First-principles data

| Formula | Case | Functional | Result |
|---|---|---|---|
| AlAs | Ba at the Al position | DD-RSH-CAM | dNN(Ba–As) at q = +1 2.96 Å; magnitude of the Ba displacement from its lattice site for defect charge +1 1.19 Å; dNN(Ba–As) at q = 0 2.92 Å; magnitude of the Ba displacement from its lattice site for defect charge 0 1.03 Å; dNN(Ba–As) at q = -1 2.94 Å; magnitude of the Ba displacement from its lattice site for defect charge -1 0.87 Å |
| InAs | Ba at the In position | DD-RSH-CAM | dNN(Ba–As) at q = +1 3.02 Å; magnitude of the Ba displacement from its lattice site for defect charge +1 1.37 Å; dNN(Ba–As) at q = 0 2.97 Å; magnitude of the Ba displacement from its lattice site for defect charge 0 1.25 Å |